DLPNO-CCSD(T)/CBS//B3LYP-D4 plus ωB97M-V/SMD solvation run on the aqueous cleavage of the Ge-H bond of GeH2(SiH3)-H (a cluster model of SiGe) by HF with H3O⁺, 3 further explicit waters, etchant at 1 mol/L, its parts already together, direct path with no adduct (remark: this method missed its lab check; ωB97M-V's barriers for Ge and SiGe are far above those from measured etch rates) finished: overall free-energy barrier ΔG‡ (25 °C, largest climb from the reactants or any earlier minimum) = 148.9 kJ/mol, log10(k_Eyring/s⁻¹) per bond at 25 °C with 1 mol/L pre-associated etchant = -13.3
transition-state theory with Eckart tunneling on ωB97M-V//ωB97X-D3(BJ) run on NbCl3I2 + HI → NbCl2I3 + HCl (gas-phase protonolysis) (remark: this method missed its lab check on rates) finished: log10 rate constant (cm3 molecule-1 s-1, 100 °C, high-P limit) = -19.3, log10 rate constant (cm3 molecule-1 s-1, 200 °C, high-P limit) = -18.1, log10 rate constant (cm3 molecule-1 s-1, 300 °C, high-P limit) = -17.4, log10 rate constant (cm3 molecule-1 s-1, 400 °C, high-P limit) = -16.8
optB86b-vdW on r²SCAN geometries run on nickel disilicide in Fm-3m, Si-site Ta, rich limits set by the pure elements or spontaneous vacancies, ignoring other compounds (remark: not checked against measurements) finished: defect formation energy of dissolved Ta, Ni-rich chemical potentials, bulk Ta reference = 0.26 eV, defect formation energy of dissolved Ta, Si-rich chemical potentials, bulk Ta reference = 0.75 eV
DFT (r2SCAN) run on In-Ga-Zn oxide (amorphous, 5:1:6 metal atomic ratio), O atom (bonded to 2 In and 1 Ga; 3.65 Å from the defect) at interstitial H (charge -1; as a hydroxyl; nearest metals Ga at 2.4 Å, In at 2.5 Å, Ga at 2.5 Å, Zn at 2.6 Å and Zn at 2.6 Å) (remark: not checked against measurements; a learned potential made the glass; it may ionize in a larger cell; metals trap two of the electrons, and in HSE06 such forms are almost never as stable as charge +1; includes a lasting rearrangement of the glass; without the cell's charged background, about 0.2 eV higher per unit of positive charge; with the core hole its sign may differ) finished: O 1s binding energy shift in the initial-state approximation, relative to the O mean in the pristine film = -0.12 eV, initial-state ΔBE(O 1s) vs. the same atom without the defect = -0.18 eV
HSE06 ΔSCF on r²SCAN+rVV10 geometries run on pristine (0001) facet of hexagonal-phase La2O3, Si atom (bonded to 3 C and Cl) of intact adsorbed SiMe3Cl, coverage 0.83 per nm² (remark: not checked against measurements; at best metastable, as a reacted form is lower; a little less sure, as it converged slowly) finished: Si 2p3/2 core-electron binding energy shift (ΔCEBE) from the Si site with 3 C and one Cl as bonded neighbours in an isolated SiMe3Cl molecule = -0.45 eV
DFT (r2SCAN) run on β-Si3N4(0001) carrying 6.0 nm⁻² F and 6.0 nm⁻² NH, recoil ejection of H from the surface, kick 50° from the outward normal at a random open azimuth to the H atom, which has 1 H-N bond to the surface and lies 0.45 Å below the highest atom, 1.50 nm² cell at 0 K (remark: not checked against measurements) finished: unrelaxed removal energy of neutral H (all atoms fixed) = 5.02 eV
PBEsol ΔSCF on r²SCAN+rVV10 geometries run on bare Ge(100), with buckled dimers (p(2×2)), C atom (bonded to 2 H, C and S) of intact adsorbed BuSH, coverage 0.78 per nm² (remark: its lab check passed, but had no case like this; less sure, as electrons probably drifted into a level that the hole pulls down) finished: BE(C 1s) relative to E_vac of the surface prior to adsorption (single-line experimental calibration) = 290.29 eV
r²SCAN ΔSCF run on amorphous In-Ga-O with In:Ga = 3:1, Ga atom (with a share of the trapped electrons; neighbours O at 1.89, 1.91, 2.05 and 2.10 Å; nearest metal In at 3.05 Å; 1.62 Å from the defect) at an O vacancy (charge 0; the missing O was bonded to 3 In and 1 Ga; nearest metals Ga at 1.6 Å, In at 2.0 Å, In at 2.3 Å, In at 2.7 Å and Ga at 3.4 Å) (remark: not checked against measurements; a learned potential made the glass; it may ionize in a larger cell) finished: EB(Ga 2p) − ⟨EB(Ga 2p, defect-free film)⟩ = -0.56 eV
r²SCAN on HSE06 geometries run on cubic Y2O3 in Ia-3, Ca on Y's site next to Hf on Y's site, charge -1, spin 1/2, on the Y site with 6 O at a mean 2.28 Å and the Y site with 6 O at a mean 2.28 Å, about C1 symmetry finished: total calcium spin population = 0.00 electrons, total hafnium spin population = 0.00 electrons, total oxygen spin population = 0.39 electrons, total yttrium spin population = 0.60 electrons
r²SCAN ΔSCF run on sphalerite-type cadmium(II) telluride, Te on the Cd site, charge 0, atom: Te with 3 Te at 2.94 Å, part of the defect (remark: such values missed their lab check, which had only other elements) finished: binding-energy shift of the Te 3d photoemission peak from its position in the defect-free material = 0.62 eV, Te 3d BE shift due to initial-state effects, relative to the perfect lattice = 0.72 eV, screening contribution to the Te 3d binding-energy shift with respect to the pristine crystal = -0.10 eV
ωB97M-V/SMD//B3LYP-D4 run on the first transition state in the aqueous oxidation of the Si-Si bond of Si(SiH3)2F-SiH3 (a cluster model of silicon) by peracetic acid with HF, 3 further explicit waters, etchant at 1 mol/L, its parts already together, multistep oxidation; at this point: Si-O forms and H transfer finished: WBI(Si–Si_leaving) = 0.95, charge of the central Si in Knizia's intrinsic atomic orbital scheme = 0.54 e, IAO charge on the leaving Si = 0.38 e, Wiberg bond index of the forming Si–O bond = 0.24
DFT (r2SCAN) run on amorphous In-Zn-O with In:Zn = 1:2, O atom (bonded to 1 In and 4 Zn; to 1 In and 3 Zn without the defect; 3.80 Å from the defect) at an O vacancy (charge +2; the missing O was bonded to 2 In and 2 Zn; nearest metals In at 2.4 Å, Zn at 2.5 Å, Zn at 2.7 Å, In at 2.8 Å and Zn at 2.9 Å) (remark: such values missed their lab check; a learned potential made the glass; includes a lasting rearrangement of the glass) finished: ¹⁷O quadrupolar coupling constant C_Q = -2.24 MHz, ηQ = 0.43